According to r2SCAN+rVV10, Tl3PbI5 (space group P2_12_12_1, orthorhombic) has an average volume per atom of 38.4 Å³ per atom. According to DFT (r2SCAN), CeScS3 (space group Cmcm, orthorhombic) has an average volume per atom of 21.8 Å³ per atom.